Simulation summary

* Mg4La4Zn3CdIn4 [P-43m]: GGA-PBEsol computed band gap Eg 0.00 eV
* Hf4Fe3Co [P4/mmm]: GGA-PBEsol polycrystalline shear wave velocity 2.325 km s⁻¹, Debye characteristic temperature from elastic data 315.2 K
* MnCoAl [I4mm]: GGA-PBEsol ρ 6.725 g/cc, average nearest-neighbor distance 2.421 Å, lattice parameter along the a axis 2.799 Å, lattice parameter c 8.880 Å, average of the 14 shortest interatomic distances from the Al site 2.649 Å
* AlNbF8 [Amm2]: TASK median optical transition energy 12.54 eV
* CF2OS [P2_1/c]: HSE06+D3(BJ) formation energy per atom -1.12 eV atom⁻¹
* SmCoSi [P4/nmm], at a pressure of 3 GPa: r²SCAN density of states within about 0.2 eV of the Fermi energy 1.564 states/eV per atom, spin polarization near EF 66.95 %, largest single-site spin moment (m_max) 5.442 Bohr magnetons
* Cd2Hg3Se2TeS2 [Pm], at a pressure of 1.5 GPa: r²SCANh (remark: doubtful) computed band gap Eg 0.23 eV
* NaLiBeGeSe4 [I-4]: LDA cell volume per atom 21.8 Å³/atom
* CsHgCl3 [Pm-3m], in the unit cell of CsPbCl3: LDA bulk modulus B 14 GPa
* GaAl2C [P6_3/mmc]: GGA-PBEsol formation energy per atom -0.03 eV atom⁻¹
* LaYAl2 [Fm-3m]: HSE06 computed band gap Eg 0.00 eV
* SrHfPb2O6 [P4mm]: r²SCANh computed band gap Eg 1.88 eV
* CsGeSbI6 [P312]: MACE-MPA-0 (machine-learned potential) GH 2.98 GPa, Hill-averaged Young's modulus 8.01 GPa, elastic stiffness coefficient c11 14.26 GPa, elastic stiffness coefficient c12 7.68 GPa, elastic stiffness coefficient c13 5.94 GPa, elastic stiffness coefficient c33 10.13 GPa
* MoRhCo6 [P4/mmm]: PET-OMat-S (machine-learned potential) bulk modulus B 161 GPa
* bismuth niobate [P2/c]: GW (G0W0 from r²SCAN) computed band gap Eg 3.33 eV [lab value: BiNbO4 (phase not stated): band gap = 2.6 eV]
* BaSn [P6_3/mmc]: vdW-DF-C09 formation energy per atom -0.58 eV atom⁻¹
* MgCd3S4 [R3m]: r²SCAN formation energy per atom -1.01 eV atom⁻¹
* PoBiBr [P3m1], +1% uniaxial strain along [11-20]: PBE0 computed band gap Eg 1.70 eV
* CHN5O3 [Cc], -1.6% [001] uniaxial strain: HSE06+D3 (remark: doubtful) hole effective mass (harmonic mean over directions) 4.669 m_e
* Cd4N2Se [Cmcm]: r²SCAN formation energy per atom 0.18 eV atom⁻¹
* Sb2Ga2SSe5 [P-3m1]: BEEF-vdW lowest optical phonon frequency at Γ (imaginary shown as negative) -126.2 cm⁻¹
* Ca2HfSe4 [P2_1/m]: HSE06 electron effective mass m* 0.55 m_e
* ZrTi3O8 [Pm], -1.2% [010] uniaxial strain: SG4 electron effective mass m* 3.70 m_e
* Hf4SnC2As [P-6m2]: GGA-PBEsol R(589 nm) 50.17 %, refractive index n (λ = 589 nm) 3.231, extinction coefficient κ (λ = 589 nm) 2.834, refractive index n (λ = 193 nm) 1.729, extinction coefficient κ (λ = 193 nm) 2.149
* ZrCo6P4 [P-6m2]: LDA density of states within about 0.4 eV of the Fermi energy 0.675 states/eV per atom
* Cu2ZnO4 [I4_1/a]: MACE-MPA-0 (machine-learned potential) cell volume per atom 10.2 Å³/atom
* nickel selenite [Pnma], ε_biax = -4.5% in the (001) plane, all other strains zero: r²SCAN+rVV10 (remark: not the ground state) net magnetic moment μ 0.40 Bohr magnetons per atom
* GeTi4S7Se3 [P3m1], in the unit cell of GeSn4S7Se3: r²SCAN (remark: doubtful: the gap is so narrow that the bands may be crossed or inverted) computed direct gap Eg,dir 0.170 eV
* TiZrO4 [C2/m], +3% [001] uniaxial strain: GGA-PBEsol threshold energy for strong absorption (10 per micrometer) 3.477 eV, R(589 nm) 17.90 %, refractive index n (λ = 589 nm) 2.467, extinction coefficient κ (λ = 589 nm) 0.000, refractive index n (λ = 193 nm) 1.997, extinction coefficient κ (λ = 193 nm) 1.166 [lab value: TiZrO4 (Pbcn): refractive index = 2.2 (film, at 500 nm)]
* SrLuAgSSe2 [Cmcm]: r²SCAN formation energy per atom -1.74 eV atom⁻¹
* TiCoNiCu [Pmmm]: r²SCAN formation energy per atom -0.23 eV atom⁻¹
* Cr3Ir13 [Amm2]: r²SCAN (remark: doubtful) net magnetic moment μ 0.34 Bohr magnetons per atom